At the DFT-HSE06 level, monoclinic Pb2 Se3 Si1 Te1 (P21/m, no. 11) (at the lattice parameters of Ba2SiTeSe3) shows a theoretical band gap of 1.6 eV.
According to MACE-MPA-0+D3(BJ) (machine-learned potential), orthorhombic C2 N2 S2 Se1 (Pnma, no. 62) ((001) biaxial strain, ε = +2.4%) has an energy relative to the unstrained cell of 1.768 meV/atom and a mean in-plane stress, positive in tension of 0.583 GPa.